Simulation summary

Within r²SCAN+rVV10 on r²SCAN geometries, cleavage through a sheet of interstitial H in the (001) plane of MoSi2 (I4/mmm) (C11b structure, 2.44 H per nm² or 1 per 4 primitive cells of the plane, neutral cell, cut between atomic planes 1.33 Å apart, with Si outermost on both sides) (remark: not checked against measurements) is found to have a segregation energy per H atom from the bulk to the relaxed fracture surface (negative for an embrittler) of -1.87 eV, a relative change in relaxed work of separation with respect to the pure crystal of -13.4 % and a relaxed work of separation W_sep (both surfaces combined) of 4.74 J/m2.